{"formula": "formation of ring-opened BBB* from cyclo[BBB]* on ruthenium (0001)", "xc": "non-spin-polarized r²SCAN+rVV10//rev-vdW-DF2", "remark": "the same calculation in rev-vdW-DF2 missed its lab check; these minima needn't be the lowest", "forward activation energy from the local minimum immediately preceding the transition state [eV]": 0.134, "reverse activation energy relative to the adjacent product-side local minimum [eV]": 0.668}
{"formula": "bond scission of adsorbed CH₃CH₂CHCH₂ that gives CH₃CHCHCH₂* and H* on rhodium (211)", "xc": "non-spin-polarized r²SCAN+rVV10//rev-vdW-DF2", "remark": "the same calculation in rev-vdW-DF2 missed its lab check; these minima needn't be the lowest", "forward activation energy from the local minimum immediately preceding the transition state [eV]": 0.036, "reverse activation energy relative to the adjacent product-side local minimum [eV]": 0.511}
{"formula": "cyclo[CH₂CH₂CH₂CH₂CH₂CH₂]* → cyclo[CH₂CH₂CH₂CH₂CH₂CH]* + H* on Mo(321)", "xc": "non-spin-polarized r²SCAN+rVV10//rev-vdW-DF2 in VASP", "remark": "the same calculation in rev-vdW-DF2 missed its lab check; these minima needn't be the lowest", "forward activation energy from the local minimum immediately preceding the transition state [eV]": 0.417, "reverse activation energy relative to the adjacent product-side local minimum [eV]": 0.660}
{"formula": "PH₂(ads) → PH(ads) + H(ads) on RhAl(110)", "xc": "non-spin-polarized r²SCAN+rVV10//rev-vdW-DF2 in VASP", "remark": "the same calculation in rev-vdW-DF2 missed its lab check; these minima needn't be the lowest", "forward activation energy from the local minimum immediately preceding the transition state [eV]": 0.074, "reverse activation energy relative to the adjacent product-side local minimum [eV]": 0.323}
{"formula": "bond scission of adsorbed CH₃CHCH that gives CH₂CHCH* and H* on copper (111)", "xc": "non-spin-polarized r²SCAN+rVV10//rev-vdW-DF2 in VASP", "remark": "the same calculation in rev-vdW-DF2 missed its lab check; these minima needn't be the lowest", "forward activation energy from the local minimum immediately preceding the transition state [eV]": 0.981, "reverse activation energy relative to the adjacent product-side local minimum [eV]": 0.679}
{"formula": "reaction Ta(CH3CH(CH2)CH3)F4* + H* → TaF4* + CH3CH(CH3)CH3* on Al3Ta(110)", "xc": "non-spin-polarized r²SCAN+rVV10//rev-vdW-DF2 in VASP", "remark": "the same calculation in rev-vdW-DF2 missed its lab check; these minima needn't be the lowest", "forward activation energy from the local minimum immediately preceding the transition state [eV]": 0.754, "reverse activation energy relative to the adjacent product-side local minimum [eV]": 0.974}
{"formula": "reaction SiHI* → SiI* + H* on C54-TiSi2(111)", "xc": "non-spin-polarized r²SCAN+rVV10//rev-vdW-DF2", "remark": "the same calculation in rev-vdW-DF2 missed its lab check; these minima needn't be the lowest", "forward activation energy from the local minimum immediately preceding the transition state [eV]": 0.090, "reverse activation energy relative to the adjacent product-side local minimum [eV]": 0.242}
{"formula": "AlHI₂(ads) → AlI₂(ads) + H(ads) on NiAl(110)", "xc": "non-spin-polarized r²SCAN+rVV10//rev-vdW-DF2", "remark": "the same calculation in rev-vdW-DF2 missed its lab check; these minima needn't be the lowest", "forward activation energy from the local minimum immediately preceding the transition state [eV]": 0.070, "reverse activation energy relative to the adjacent product-side local minimum [eV]": 0.154}
{"formula": "the reaction BH2F* → BH2* + F* on W(110)", "xc": "non-spin-polarized r²SCAN+rVV10//rev-vdW-DF2", "remark": "the same calculation in rev-vdW-DF2 missed its lab check; these minima needn't be the lowest", "forward activation energy from the local minimum immediately preceding the transition state [eV]": 0.503, "reverse activation energy relative to the adjacent product-side local minimum [eV]": 0.576}
{"formula": "reaction Ta(HN(CH3)2)(NH2)* → Ta(NH2)* + HN(CH3)2* on ε-TaN(10-11)", "xc": "non-spin-polarized r²SCAN+rVV10//rev-vdW-DF2", "remark": "the same calculation in rev-vdW-DF2 missed its lab check; these minima needn't be the lowest", "forward activation energy from the local minimum immediately preceding the transition state [eV]": 1.036, "reverse activation energy relative to the adjacent product-side local minimum [eV]": 0.079}
{"formula": "the reaction CHC* → C2* + H* on IrAl(110)", "xc": "non-spin-polarized r²SCAN+rVV10//rev-vdW-DF2", "remark": "the same calculation in rev-vdW-DF2 missed its lab check; these minima needn't be the lowest", "forward activation energy from the local minimum immediately preceding the transition state [eV]": 1.070, "reverse activation energy relative to the adjacent product-side local minimum [eV]": 0.883}
{"formula": "SiCH₃(ads) → CH₃(ads) + Si(ads) on NiSi₂(111)", "xc": "non-spin-polarized r²SCAN+rVV10//rev-vdW-DF2", "remark": "the same calculation in rev-vdW-DF2 missed its lab check; these minima needn't be the lowest", "forward activation energy from the local minimum immediately preceding the transition state [eV]": 1.024, "reverse activation energy relative to the adjacent product-side local minimum [eV]": 0.866}
{"formula": "reaction MoOCl4* → MoOCl3* + Cl* on β-Mo2N(001)", "xc": "non-spin-polarized r²SCAN+rVV10//rev-vdW-DF2", "remark": "the same calculation in rev-vdW-DF2 missed its lab check; these minima needn't be the lowest", "forward activation energy from the local minimum immediately preceding the transition state [eV]": 0.128, "reverse activation energy relative to the adjacent product-side local minimum [eV]": 0.222}
{"formula": "reaction cyclo[CH(SiI3)CHCHCHCH]* → cyclo[CH(SiI2)CHCHCHCH]* + I* on CsCl-type RuSi(110)", "xc": "non-spin-polarized r²SCAN+rVV10//rev-vdW-DF2 in VASP", "remark": "the same calculation in rev-vdW-DF2 missed its lab check; these minima needn't be the lowest", "forward activation energy from the local minimum immediately preceding the transition state [eV]": 0.084, "reverse activation energy relative to the adjacent product-side local minimum [eV]": 0.252}
{"formula": "the reaction AlCl3* → AlCl2* + Cl* on Al3Sc(111)", "xc": "non-spin-polarized r²SCAN+rVV10//rev-vdW-DF2 in VASP", "remark": "the same calculation in rev-vdW-DF2 missed its lab check; these minima needn't be the lowest", "forward activation energy from the local minimum immediately preceding the transition state [eV]": 0.131, "reverse activation energy relative to the adjacent product-side local minimum [eV]": 0.072}
{"formula": "the reaction SiClF* → SiCl* + F* on CoSi2(111)", "xc": "non-spin-polarized r²SCAN+rVV10//rev-vdW-DF2", "remark": "the same calculation in rev-vdW-DF2 missed its lab check; these minima needn't be the lowest", "forward activation energy from the local minimum immediately preceding the transition state [eV]": 1.011, "reverse activation energy relative to the adjacent product-side local minimum [eV]": 0.228}
{"formula": "bond scission of adsorbed CH₃C(O)CC(CH₂)O that gives CH₃C(O)CC(CH)O* and H* on iridium (211)", "xc": "non-spin-polarized r²SCAN+rVV10//rev-vdW-DF2", "remark": "the same calculation in rev-vdW-DF2 missed its lab check; these minima needn't be the lowest", "forward activation energy from the local minimum immediately preceding the transition state [eV]": 0.037, "reverse activation energy relative to the adjacent product-side local minimum [eV]": 0.632}
{"formula": "reaction Me-amd* → CH3NC(CH2)NCH3* + H* on IrSi(011)", "case": "Me-amd: N,N'-dimethylacetamidinate", "xc": "non-spin-polarized r²SCAN+rVV10//rev-vdW-DF2", "remark": "the same calculation in rev-vdW-DF2 missed its lab check; these minima needn't be the lowest", "forward activation energy from the local minimum immediately preceding the transition state [eV]": 0.548, "reverse activation energy relative to the adjacent product-side local minimum [eV]": 0.529}
{"formula": "reaction TiI4* + Si* → TiI3* + SiI* on TiSi(210)", "xc": "non-spin-polarized r²SCAN+rVV10//rev-vdW-DF2 in VASP", "remark": "the same calculation in rev-vdW-DF2 missed its lab check; these minima needn't be the lowest", "forward activation energy from the local minimum immediately preceding the transition state [eV]": 0.125, "reverse activation energy relative to the adjacent product-side local minimum [eV]": 0.501}
{"formula": "reaction CN* → C* + N* on CoSi(100)", "xc": "non-spin-polarized r²SCAN+rVV10//rev-vdW-DF2 in VASP", "remark": "the same calculation in rev-vdW-DF2 missed its lab check; these minima needn't be the lowest", "forward activation energy from the local minimum immediately preceding the transition state [eV]": 2.114, "reverse activation energy relative to the adjacent product-side local minimum [eV]": 0.573}
{"formula": "reaction OH* → H* + O* on NbSi2(10-12)", "xc": "non-spin-polarized r²SCAN+rVV10//rev-vdW-DF2 in VASP", "remark": "the same calculation in rev-vdW-DF2 missed its lab check; these minima needn't be the lowest", "forward activation energy from the local minimum immediately preceding the transition state [eV]": 0.929, "reverse activation energy relative to the adjacent product-side local minimum [eV]": 0.938}
{"formula": "the reaction CO* → C* + O* on TiN(100)", "xc": "non-spin-polarized r²SCAN+rVV10//rev-vdW-DF2 in VASP", "remark": "the same calculation in rev-vdW-DF2 missed its lab check; these minima needn't be the lowest", "forward activation energy from the local minimum immediately preceding the transition state [eV]": 0.884, "reverse activation energy relative to the adjacent product-side local minimum [eV]": 0.615}
{"formula": "the reaction SiCl3OH* → SiCl3* + OH* on Mo3Si(110)", "xc": "non-spin-polarized r²SCAN+rVV10//rev-vdW-DF2", "remark": "the same calculation in rev-vdW-DF2 missed its lab check; these minima needn't be the lowest", "forward activation energy from the local minimum immediately preceding the transition state [eV]": 0.166, "reverse activation energy relative to the adjacent product-side local minimum [eV]": 0.061}
{"formula": "the reaction SiH* → H* + Si* on ZrSi2(021)", "xc": "non-spin-polarized r²SCAN+rVV10//rev-vdW-DF2", "remark": "the same calculation in rev-vdW-DF2 missed its lab check; these minima needn't be the lowest", "forward activation energy from the local minimum immediately preceding the transition state [eV]": 0.296, "reverse activation energy relative to the adjacent product-side local minimum [eV]": 0.202}